Compound & System & Theory & Remark & E(+4/0) − E$_V$ in bixbyite In$_2$O$_3$ [eV] \\
\hline
N on O's site with added H near the interface of amorphous Al2O3 on bixbyite In2O3(001) & 0.1 Å into the bixbyite In2O3 from interface 1 & r²SCAN & one site in one model; the passivant doesn't stay bonded at the defect; includes a wider rearrangement of the stack; the same calculation in HSE06 missed its lab check & 0.37 \\